crystal	symmetry	method	calculated VBM–CBM gap [eV]
orthorhombic InGa5NPSb4	Pmm2	SG4	0.0
Ge5S3Se2	Immm	vdW-DF3-opt1	0.0